Calculated properties

At the PBE+U level, Na2Mn2As2O7(AsO4) (space group C2) shows a V/N of 14.6 Å3/atom.

According to r2SCAN+rVV10, orthorhombic CrYS₃ (space group Pnma) has a V/N of 18.8 Å3/atom.